Calculated properties

LAK on r2SCAN geometries predicts that an O atom (bonded to 2 In and 1 Ga; to 2 In, 1 Ga and 1 Zn without the defect; 3.18 Å from the defect) at an O vacancy holding two H (charge 0; as two H on metals; the missing O was bonded to 1 In and 3 Zn; nearest metals Zn at 1.9 Å, In at 2.0 Å, Zn at 2.1 Å, Zn at 2.9 Å and Zn at 3.1 Å) in low-density a-InGaZnO₄ (ρ = 4.75 g/cm³) (remark: such values missed their lab check; a learned potential made the glass) has a ¹⁷O quadrupolar coupling constant C_Q of 4.54 MHz.